First-principles data

crystal	symmetry	method	result
tetragonal Gd2CoIn8	P4/mmm	PBE+U	lattice constant a 4.626 Å; lattice constant c 12.27 Å
rhombohedral Sc5BN6	R32	PBEsol	mean electron effective mass 0.96 electron masses